DFT results

Formula, Symmetry, System, Functional, Result
LuPd5Al4, P4/mmm, -, DFT-r2SCAN, V/N 15.2 Å3/atom
Mn2Co2Al7, C2/m, +2% (001) biaxial strain, mBEEF, magnetic moment 0.61 μ_B/atom
Cr2Br7Cl, Cm, -, PBE0-1/3, magnetic moment 0.40 μ_B/atom
Zr6CrAs2, P-62m, -, SevenNet-0 (machine-learned potential), bulk modulus 118 GPa